Calculated properties

CdZnSeTe (#160); DFT (PBEsol); cell length a: 4.289 Å; cell length c: 20.98 Å
(111) Au₃Cu surface (#221), 9.2 Å thick film; PET-MAD-S 1.6 (machine-learned potential); surface energy γ: 1.0 J/m²
V₆Ni₁₆Si₇ (#225), neutral antisite Ni on the Si sublattice (site 2 of 2), 29-atom supercell; DFT (PBE); average displacement of first-nearest-neighbor atoms away from the defect site: 0.017 Å; largest host-atom relaxation distance: 0.047 Å
Hf₂InC MAX phase; DFT (PBE); density of states within about 0.4 eV of the Fermi energy: 0.277 states/eV per atom